Calculated properties

r2SCAN+rVV10 run on clean (111) surface of copper, I atom (bonded to 3 Cu of the surface) of reacted SiH2I2 (split into H2ISi (on Cu) and I (on Cu)), coverage 1.14 × 10¹⁴ cm⁻² (remark: other products may be lower) finished: shortest I(adsorbate)–Cu(surface) bond length = 2.63 Å, longest I–Cu bond length to the surface = 2.71 Å, vertical offset Δz from the highest non-H atom of the pre-adsorption surface = 2.3 Å